Within ωB97X-D3(BJ), gaseous c-C4F8⁺ (doublet, cation of: octafluorocyclobutane) is found to have a lowest Hirshfeld spin population on a single C atom of 0.04 and a maximum Hirshfeld Nα − Nβ on one C atom of 0.26.
gaseous C3F6⁺ (doublet, cation of: hexafluoropropene) was studied in ωB97X-D3(BJ), where its lowest Hirshfeld spin population on a single C atom equals 0.02 and its maximum Hirshfeld Nα − Nβ on one C atom equals 0.40.